- BH/Ir(111) adsorption system: rev-vdW-DF2 minimum bond length from adsorbed-species boron to surface iridium 2.11 Å, d_B–H of the adsorbed species 1.20 Å